First-principles data

* 2×1-reconstructed (100) face of germanium with one hydrogen atom chemisorbed on every dimer atom, band of the skeletal bend at N bonded to two C and Hf (mixed with the skeletal bend at Hf bonded to Ge and three N; the higher in wavenumber of 2 such; one mode per cell) at the reacting site after the step Ge-H* + Hf(NEtMe)4 → Ge-Hf(NEtMe)3* + HNEtMe, cell area 1.3 nm²: DFT-PBEsol (remark: the product may have lower forms) ν̃_harm 406 1/cm
* S grain-boundary diffusion in the Σ = 11 (332)[1-10] symmetric tilt GB of FCC Cu: RPBE (remark: the same calculation in r2SCAN missed its lab check) migration energy of the substitutional sulfur–copper vacancy complex along [1-10] 0.73 eV, migration energy of the substitutional sulfur–copper vacancy complex along [11-3] 0.89 eV, diffusion barrier of the S interstitial or interstitialcy along [1-10] 0.53 eV, diffusion barrier of the S interstitial or interstitialcy along [11-3] 1.45 eV
* amorphous In-Ga-Zn oxide (In:Ga:Zn = 1:3:2), Zn atom (bonded to 4 O at 1.98 to 2.18 Å), defect-free, quenched sample 8: LAK on r²SCAN geometries (remark: such values missed their lab check; a learned potential made the glass) QCC C_Q for Zn-67 -14.4 MHz
* oxygen interstitial near the interface between orthorhombic HfO<sub>2</sub>(100) and amorphous SiO<sub>2</sub>, d = 4.8 Å from interface 1 into a-SiO<sub>2</sub>, bonding: 2 Si (q = 0), 2 Si (q = -2): DFT-HSE06 (remark: one site in one model; a metastable level; the defect moves or rebonds away from this site; its depth differs with its charge; this method missed its lab check; includes rebonding) ΔQ (0/-1) 25.7 amu^½ Å
* isolated Cu adatom on one pseudomorphic Cu layer grown on Pt(111): DFT-PBEsol (remark: not checked against measurements; the added element's arrangement is assumed) E<sub>d</sub> (hopping, easiest direction) 0.061 eV, adatom–substrate atom exchange barrier 0.298 eV
* ruthenium aluminide (RuAl) (Pm-3m, cubic), randomly placed Nb atoms on Al sites, mean over directions with stationary atoms, defect-to-lattice-site ratio 11.8:100, or 24% of the aluminum positions: LDA + Kubo-Greenwood on PBEsol geometries ρ<sub>0</sub> 66.9 μΩ cm, specific residual resistivity of the defects ρ<sub>0</sub>/c 5.7 μΩ cm per % of sites
* an extra Mg atom in amorphous SiOₓ with x = 1.75, charge +2, Fermi level at mid-gap, mean over cells' lowest sites: HSE06 on r²SCAN geometries (remark: not checked against measurements; the glass is a bond-switching model) solution energy relative to a free Mg atom -0.26 eV
* amorphous multicomponent oxide with In, Ga and Zn cations in a mole ratio of 2:1:3, O atom (bonded to 1 In and 4 Zn; 2.98 Å from the defect) at an O vacancy with one H 2.6 Å away (charge -1; as H on metal; the missing O was bonded to 3 In and 1 Zn; the metals nearest to the vacant site are In at 1.8 Å, Zn at 2.3 Å, In at 2.3 Å, In at 2.6 Å and Zn at 2.8 Å): DFT-r2SCAN (remark: such values missed their lab check; a learned potential made the glass; it may ionize in a larger cell; metals trap two of the electrons, and in HSE06 such forms are almost never as stable as charge +1) ¹⁷O quadrupole coupling constant (C_Q) -1.28 MHz, electric field gradient asymmetry parameter 0.38
* fluorinated rutile SnO2(110), with 9.3 F per nm², reaction Sn* + 4 F* + 2 C2H6(g) → Sn vacancy + SnF2(C2H5)2(g) + 2 HF(g) at a top Sn atom (originally bonded to 5 O and 1 F), 1.29 nm² cell: RPBE//r²SCAN+rVV10 (remark: r2SCAN+rVV10 missed its lab check on which materials etch; sensitive to the slab's thickness) overall reaction energy, normalized per atom removed 3.76 eV
* rutile titania, Tc at the Ti position (Tc<sub>Ti</sub>), N↑ − N↓ equivalent to 2 μB at q = -1 and 3 μB at q = -2: HISS (remark: a lower electronic state was found; depends on the cell's size; the host also self-traps holes; such values missed their lab check) 0 K emission peak width (FWHM) for capture of a VBM hole by the -2 charge state 0.64 eV
* a-InGaO (In:Ga = 1:1), In atom (bonded to 5 O; 2.08 Å from the defect) at an O vacancy (charge +2; the missing O was bonded to 3 In and 1 Ga; nearest metals In at 2.1 Å, Ga at 2.2 Å, In at 2.3 Å, In at 2.6 Å and Ga at 3.4 Å): HSE06 on r²SCAN geometries (remark: such values missed their lab check, which had only other elements; a learned potential made the glass) ¹¹⁵In quadrupolar coupling constant C_Q 307 MHz
* 4H-silicon carbide, Nb at the Si position (Nb<sub>Si</sub>), 4H polytype, charge 0, spin 1/2, on the quasi-cubic site of Si, about C1 symmetry, nucleus: Si with 4 C at 1.85 to 1.89 Å, 3.11 Å from the atom with the most spin: r²SCAN on HSE06 geometries (remark: not fully relaxed) net spin within the atom's Voronoi cell 0.014 electrons
* Ga<sub>2</sub>O<sub>3</sub> in the amorphous state, O atom (bonded to 3 Ga; 3.95 Å from the defect) at an O vacancy holding one H (charge +1; as H on metal; the missing O was bonded to 3 Ga; nearest metals Ga at 1.9 Å, Ga at 2.1 Å, Ga at 2.1 Å, Ga at 3.0 Å and Ga at 3.2 Å): DFT-r2SCAN (remark: not checked against measurements; a learned potential made the glass; without the cell's charged background, about 0.2 eV higher per unit of positive charge; with the core hole its sign may differ) initial-state ΔBE(O 1s) vs. the O mean in the defect-free film 0.05 eV, initial-state O 1s core-level binding energy shift relative to the same atom in the defect-free structure 0.33 eV
* bare (110)-oriented tungsten surface, surface W atom (bonded to H and 10 W, and to C and Al of the adsorbate; 0.1 Å above the adsorbate-free surface's top heavy atom) beside intact adsorbed AlMe3, adsorbed at a surface density of 0.88 × 10¹⁴ per cm²: r²SCAN+rVV10 (remark: at best metastable, as a reacted form is lower) d(W–H) 2.18 Å, minimum W–W bond length 2.73 Å, longest W–W bond length 3.19 Å, d(W–C_ads) 2.56 Å, d(W–Al_ads) 2.69 Å
* the reaction CH3CH2OH* → CH3CHOH* + H* on Mo(110) precovered with 3.6 PF3 per nm², 1.12 nm² cell: optB88-vdW//rev-vdW-DF2 (remark: the same calculation in rev-vdW-DF2 missed its lab check on clean surfaces' barriers; any barrier to entering the layer is left out) apparent activation barrier, referenced to the gas-phase reactant -0.53 eV
* the transition state of the gas-phase silylation MoF5 + SiH2Cl2 → Mo(SiHCl2)F4 + HF, doublet path: ωB97X-D3(BJ) imaginary frequency ν‡ (absolute value) 979 1/cm, internuclear distance R(Mo–H) of the additional bond between the two reactant fragments 1.93 Å, Mayer bond order of the extra molybdenum–hydrogen bond connecting the two reactant fragments 0.20, internuclear distance R(Mo–Cl) of the additional bond between the two reactant fragments 2.99 Å, Mayer bond order of the extra molybdenum–chlorine bond connecting the two reactant fragments 0.25, Hirshfeld charge of the first reactant fragment -0.19 e